Simulation summary

With DD-PBE0 on HSE06 geometries, we obtain for the (N_O + Ga_Zr) complex in monoclinic zirconium(IV) oxide (charge +3, spin 1/2, on the O site with 3 Zr at a mean 2.09 Å, about C1 symmetry, nucleus: Zr with 7 O at 2.03 to 2.43 Å, 3.44 Å from the atom with the most spin) (remark: the isotropic part lacks core polarization) a ⁹¹Zr anisotropic hyperfine coupling constant b (A∥ = a + 2b) of -1.15 MHz.
Calculations on the (La_Hf + Al_Zr) complex in ordered Hf₀.₅Zr₀.₅O₂ (Pc, monoclinic) (polar orthorhombic phase, Hf and Zr in alternate (001) planes, charge -1, spin 1/2, about C1 symmetry, nucleus: Zr with 7 O at 2.02 to 2.36 Å, 3.66 Å from the atom with the most spin) with r²SCAN on HSE06 geometries (remark: this charge is never the stable one; the isotropic part lacks core polarization; in a test radical the isotropic part was over 25% off the all-electron value) yield a ⁹¹Zr anisotropic hyperfine coupling constant b (A∥ = a + 2b) of -1.48 MHz.
Calculations on the (V_O + V_O) complex in ZrSiO₄ (zirconium(IV) silicate) (I4₁/amd, tetragonal) (charge +1, spin 1/2, about C2v symmetry, nucleus: Zr with 7 O at 2.05 to 2.25 Å, 3.7 Å from the atom with the most spin, mean of 2 alike) with DD-PBE0 on HSE06 geometries (remark: hardly checked against measurements for such a metal; the orbital term is left out, and may be large; the isotropic part lacks core polarization) yield a ⁹¹Zr anisotropic hyperfine coupling constant b (A∥ = a + 2b) of -5.34 MHz.